DFT results

amorphous InGaZnO4 of low density (5.53 g/cm³), O atom (neighbours Ga at 1.80 Å (which has 4 O), Ga at 1.90 Å (4 O), Zn at 2.01 Å (5 O); 3.42 Å from the defect) at an O vacancy holding two H (charge 0; as two H on metals; the missing O was bonded to 4 In; nearest metals In at 2.1 Å, In at 2.3 Å, In at 2.3 Å, In at 2.5 Å and Zn at 3.5 Å) | r2SCAN (remark: not checked against measurements; a learned potential made the glass; the structure isn't a minimum in HSE06; with the core hole its sign may differ) | initial-state O 1s core-level shift (CLS) from the mean O binding energy in the defect-free film: -0.16 eV | initial-state chemical shift of the O 1s XPS binding energy from the same atom's defect-free value: -0.45 eV
gas-phase dissociative electron attachment e⁻ + Si(OH)2(OEt)2 → Si(OH)(OEt)2⁻ + OH | PBE0-D3(BJ)//ωB97X-D3(BJ) (remark: not checked against measurements) | thermodynamic threshold energy at 0 K: 4.33 eV
OH-terminated amorphous SiO₂ (4.1 OH nm⁻²), reaction [C4H12NSi]* + Ru(PhEt)(Et-chd) → [C4H12NSi]Ru(PhEt)* + Et-chd (Ru(PhEt)(Et-chd) = (1-ethyl-1,4-cyclohexadiene)(ethylbenzene)ruthenium) at a full inhibitor layer of bis(dimethylamino)dimethylsilane (bound by SiMe2(NMe2)2 + H* → SiC4H12N* + C2H7N; 2.1 per nm²), less one molecule per cell,, A = 1.45 nm² per cell | optB88-vdW//r²SCAN+rVV10 (remark: not checked against measurements; a spectator ligand has slipped on or left its metal; from a constrained structure, not a true saddle; one patch of a glass that a learned potential made; the reference layer relaxed to a lower form; the slab has a lower form; the true top may be higher) | TS energy relative to separated reactants: 2.21 eV | activation barrier from the adsorbed state: 3.64 eV
amorphous InGaZnO_x (In/Ga/Zn molar ratio 2/1/2), Zn atom (bonded to 5 O at 1.87 to 2.28 Å), defect-free, melt-quenched sample 1 | HSE06 on r²SCAN geometries (remark: such values missed their lab check; a learned potential made the glass) | nuclear quadrupole coupling constant C_Q of ⁶⁷Zn: -25.3 MHz
*SiH₂I → *SiHI + *H on the Co/Si-terminated CoSi(100) facet | harmonic transition-state theory on rev-vdW-DF2 (remark: this method missed its lab check on barriers) | log10 k_fwd (s⁻¹) at 200 °C: 11.0 | log10 k_fwd (s⁻¹) at 300 °C: 11.4 | log10 k_fwd (s⁻¹) at 400 °C: 11.7
OH-terminated amorphous HfO₂ (6.7 OH nm⁻²), MoF6 adsorbed, A = 1.19 nm² per cell | transition-state theory on optB88-vdW//r²SCAN+rVV10 (remark: not checked against measurements; includes a rearrangement of the surface; one patch of a glass that a learned potential made) | Arrhenius Ea for molecular desorption at 250 °C: 2.17 eV | base-10 logarithm of the rate constant for desorption of the intact molecule in s⁻¹ at 150 °C: -8.5 | base-10 logarithm of the rate constant for desorption of the intact molecule in s⁻¹ at 250 °C: -3.5 | base-10 logarithm of the rate constant for desorption of the intact molecule in s⁻¹ at 350 °C: -0.1 | base-10 logarithm of the rate constant for desorption of the intact molecule in s⁻¹ at 450 °C: 2.3
ScF₃ (100) facet at its site of sixfold coordination, reaction Sc* + 3 F* + 2 SiI4(g) → Sc vacancy + ScFI2(g) + 2 SiFI3(g) at a top Sc atom (originally bonded to 6 F), surface area of 1.62 nm² per cell | RPBE//r²SCAN+rVV10 (remark: r2SCAN+rVV10 missed its lab check on which materials etch; includes a rearrangement of the surface; the vacancy's form may be peculiar to r2SCAN+rVV10) | overall energy of reaction per atom etched: 3.70 eV
gaseous PtO3, name: platinum trioxide | PBE0-D3(BJ)//ωB97X-D3(BJ) (remark: the double hybrid and the other functionals disagree) | adiabatic ionization energy: 10.93 eV
Si(100)-(2×1), with one OH and one H on each dimer, and every OH on the same side of the row, C atom (in a molecule with no bond to the surface; bonded to 3 H and Si; one of 3 alike) of intact adsorbed SiMe3(NMe2), coverage 0.85 per nm² | PBEsol ΔSCF on r²SCAN+rVV10 geometries (remark: its lab check passed, but had no case like this) | binding energy Eb of the carbon 1s level with respect to the vacuum level of the surface without adsorbates (calibrated to one measured line): 289.17 eV
amorphous InGaZnO_x (In/Ga/Zn molar ratio 1/1/2), O atom (bonded to 1 In, 1 Ga and 1 Zn; 2.28 Å from the defect) at interstitial H (charge -1; as a hydroxyl; nearest metals Zn at 2.5 Å, In at 2.6 Å, Zn at 2.6 Å, Zn at 2.9 Å and Zn at 3.0 Å) | r2SCAN (remark: such values missed their lab check; a learned potential made the glass; it may ionize in a larger cell; metals trap two of the electrons, and in HSE06 such forms are almost never as stable as charge +1; includes a lasting rearrangement of the glass) | ¹⁷O QCC (C_Q): 4.94 MHz | EFG asymmetry parameter η: 0.07
pseudomorphic Rh on TiN(111) with 1 ML O in place of the next N layer | r²SCAN+rVV10 (remark: this method missed its lab check on wetting; an idealized termination) | energy per atom to add ML 1, referenced to strain-free bulk metal (negative if wetting): 2.18 eV | energy cost per atom of growing monolayer 2 from strain-free bulk metal: -0.04 eV | energy cost per atom of growing monolayer 3 from strain-free bulk metal: 0.32 eV | γ(1 ML/substrate) − γ(bare substrate), with μ_metal = E_bulk: 4.52 J m-2 | −E_ads per atom for the first monolayer, relative to free atoms (positive = bound): 3.61 eV
amorphous InGaZnO_x (In/Ga/Zn molar ratio 2/3/1), In atom (bonded to 5 O; 2.50 Å from the defect) at interstitial H (charge -1; as a hydroxyl; nearest metals Zn at 2.4 Å, In at 2.5 Å, In at 2.5 Å, In at 2.6 Å and In at 2.9 Å) | HSE06 on r²SCAN geometries (remark: such values missed their lab check, which had only other elements; a learned potential made the glass; metals trap two of the electrons, and in HSE06 such forms are almost never as stable as charge +1; includes a lasting rearrangement of the glass) | ¹¹⁵In C_Q: 124 MHz